Computed values

a-In-Ga-O (cation ratio In:Ga = 1:5), Ga atom (bonded to 4 O; 3.21 Å from the defect) at interstitial H (charge -1; as a hydroxyl; nearest metals Ga at 2.5 Å, Ga at 2.6 Å, Ga at 2.8 Å, Ga at 3.0 Å and Ga at 3.2 Å) by r2SCAN (remark: not checked against measurements; a learned potential made the glass; metals trap two of the electrons, and in HSE06 such forms are almost never as stable as charge +1; includes a lasting rearrangement of the glass; without the cell's charged background, about 0.2 eV higher per unit of positive charge; with the core hole its sign may differ) => Ga 1s binding energy shift without final-state effects, relative to the Ga average in the defect-free film -0.12 eV, defect-induced initial-state shift in the Ga 1s binding energy of the same atom 0.32 eV